At the optB88-vdW level, a neutral selenium interstitial in cupric selenide [P4/nmm] (32-atom supercell) shows a density of states within about 0.4 eV of the Fermi level of 0.593 states/eV per atom.

According to PBE, a neutral germanium monovacancy in GeSi4Sn3 [P2] (32-atom supercell) has a density of states within about 0.4 eV of the Fermi level of 0.226 states/eV per atom.

According to r2SCAN, a neutral lanthanum monovacancy in Al6LaY [P-6m2] (48-atom supercell) has a density of states within about 0.4 eV of the Fermi level of 0.360 states/eV per atom.

According to PBEsol, neutral vanadium on the hafnium site in C15 HfV2 [Fd-3m] (24-atom supercell) has a density of states within about 0.4 eV of the Fermi level of 1.881 states/eV per atom.

At the revTPSS level, a nickel atom occupying an iron lattice site in FeLiP [P4/nmm] (on 1 of 8 sublattice sites) shows a density of states within about 0.4 eV of the Fermi level of 0.368 states/eV per atom.

At the PBEsol level, HfN5Zr4 [R-3m] shows a density of states within about 0.4 eV of the Fermi level of 0.322 states/eV per atom.

According to r2SCAN, neutral sulfur on the molybdenum site (site 2 of 2) in Mo2ReS8Ti [Pmm2] (24-atom supercell) has a density of states within about 0.4 eV of the Fermi level of 0.358 states/eV per atom.

According to PBEsol, Pt5Y [P6/mmm] has a density of states within about 0.4 eV of the Fermi level of 0.655 states/eV per atom.

At the r2SCAN level, a two-dimensional (2D) nanosheet of Hf3Sn4Te16Zr shows a density of states within about 0.4 eV of the Fermi level of 0.310 states/eV per atom.

According to revTPSS, HfN3Zr2 [I4/mmm] has a density of states within about 0.4 eV of the Fermi level of 0.305 states/eV per atom.

According to PW91, a substitutional cobalt dopant in elemental iron [R-3m] (+4.5% equibiaxial strain parallel to (111), Co doping level 11.1%) has a density of states within about 0.4 eV of the Fermi level of 0.828 states/eV per atom, a spin polarisation near the Fermi level of 10.85 %, a net spin moment of the cell of 20.58 μB and a largest spin moment on one atom of 2.431 μB.

At the PBEsol level, a tungsten atom occupying a tantalum lattice site in PbSe2Ta [P-6m2] (with 25% tungsten) shows a density of states within about 0.4 eV of the Fermi level of 0.259 states/eV per atom.

At the r²SCAN+D3(BJ) level, HfNbS4 [P-3m1] shows a density of states within about 0.4 eV of the Fermi level of 0.332 states/eV per atom.

At the PBEsol level, a silver atom occupying a platinum lattice site in PdPtSi2 [P21/m] (with 12.5% silver) shows a density of states within about 0.4 eV of the Fermi level of 0.271 states/eV per atom.

According to GFN1-xTB (tight binding), an antimony atom occupying a germanium lattice site (next to 3 C) in CGe3 [R3m] (on 1 of 21 sublattice sites) has a density of states within about 0.4 eV of the Fermi level of 0.185 states/eV per atom.

At the PBEsol level, a cadmium atom occupying an aluminum lattice site (site 5 of 5) in Al10Cu4Ru [R-3m] (with 10% cadmium) shows a density of states within about 0.4 eV of the Fermi level of 0.344 states/eV per atom.

At the optB88-vdW level, a gold atom occupying a palladium lattice site in As2LaPd2 [I4/mmm] (on 1 of 10 sublattice sites) shows a density of states within about 0.4 eV of the Fermi level of 0.366 states/eV per atom.

According to PBE, IrNi2PtSi4 [Pm] ((100) biaxial strain ε_∥ = -1%, ordered-cell indexing) has a density of states within about 0.4 eV of the Fermi level of 0.270 states/eV per atom.

According to LDA, C4NbTa3 [P-6m2] has a density of states within about 0.4 eV of the Fermi level of 0.398 states/eV per atom.

At the SCAN level, a nitrogen atom occupying a carbon lattice site (next to 4 Hf and 2 V) in C4Hf2NbV [Pmmm] (with 12.5% nitrogen) shows a density of states within about 0.4 eV of the Fermi level of 0.291 states/eV per atom.

At the PBEsol level, a zinc atom occupying a palladium lattice site (12-fold site) in AsCdPd5 [P4/mmm] (with 5% zinc) shows a density of states within about 0.4 eV of the Fermi level of 0.292 states/eV per atom.

According to PBEsol, Li substituting for Cu in CuSnO2 [P4/nmm] (12.5% Li) has a density of states within about 0.4 eV of the Fermi level of 0.314 states/eV per atom.

At the PBEsol level, a neutral Ge vacancy (next to 2 Ge, 3 Si, 2 Ta and 3 W) in Ta2W2Ge3Si5 [Pm] (24-atom cell) shows a density of states within about 0.4 eV of the Fermi level of 0.387 states/eV per atom.

According to r2SCAN, a cobalt atom occupying a nickel lattice site in NiPtSi2 [Pmn21] (on 1 of 8 sublattice sites) has a density of states within about 0.4 eV of the Fermi level of 0.270 states/eV per atom.

At the r2SCAN level, O substituting for N in TiN [P63/mmc] (1 in 18) shows a density of states within about 0.4 eV of the Fermi level of 0.385 states/eV per atom.

According to PBE, a cadmium atom occupying an indium lattice site (site 1 of 2) in GaIn3Te4 [P-1] (on 1 of 12 sublattice sites) has a density of states within about 0.4 eV of the Fermi level of 0.384 states/eV per atom.

According to PBE, Ge2O6PbSr [P4/mmm] (remark: doubtful) has a density of states within about 0.4 eV of the Fermi level of 0.025 states/eV per atom.

At the PBE level, a neutral nitrogen monovacancy in CHf3N2 [I4/mmm] (30-atom supercell) shows a density of states within about 0.4 eV of the Fermi level of 0.239 states/eV per atom.

According to RPBE, Al3CuNi2 [Cmmm] has a density of states within about 0.4 eV of the Fermi level of 0.301 states/eV per atom.

According to PBEsol, a neutral tungsten monovacancy in Al5W [P6322] (36-atom supercell) has a density of states within about 0.4 eV of the Fermi level of 0.269 states/eV per atom.

At the r2SCAN level, a lead atom occupying a tin lattice site in silver tin diselenide [R-3m] (with 25% lead) shows a density of states within about 0.4 eV of the Fermi level of 0.296 states/eV per atom.

At the AM05 level, C15 V2Zr [Fd-3m] shows a density of states within about 0.4 eV of the Fermi level of 1.815 states/eV per atom.